DFT results

| compound | space group | case | theory | remark | result |
|---|---|---|---|---|---|
| IrCuAl2 | Fm-3m, cubic | - | DFT (r2SCAN) | - | lattice constant a 5.971 Å |
| Ru3CuAl6 | Amm2, orthorhombic | V_Al× center (site 2 of 6), 30 atoms per supercell | r2SCAN+rVV10 | - | density of states within about 0.4 eV of the Fermi level 0.334 states/eV per atom |
| Mg5Pd | P4/mmm | (110) surface, 9.1 Å film | DFT (r2SCAN) | - | mean distance to the nearest neighbour 2.890 Å; distance between the film's outermost nuclei 6.893 Å; shortest distance between two atoms 2.609 Å |
| ZrTi2Se6 | C2/m, monoclinic | free-standing 2D crystal, 2 layers thick | rVV10 | - | density of states within about 0.2 eV of the Fermi level 0.240 states/eV per atom |
| CsPbTlBr6 | P312, trigonal | (11-20)-oriented surface, 15.1 Å thick layer | DFT (PBEsol) | - | electron affinity 5.24 eV |
| Hg2Zn4S5Se | P3m1, trigonal | V_Zn× center (site 2 of 4), 36-atom supercell, elemental reference states | MACE-MPA-0+D3(BJ) (machine-learned potential) | - | formation energy 3.03 eV |
| Al | R-3m | (11-20) surface, 11.4 Å film | vdW-DF-cx | doubtful | density of states within about 0.2 eV of the Fermi level 0.393 states/eV per atom |
| BaGa | I4/mmm, tetragonal | (100)-oriented surface, 14.6 Å thick layer | DFT (PBEsol) | - | density of states within about 0.2 eV of the Fermi level 0.949 states/eV per atom |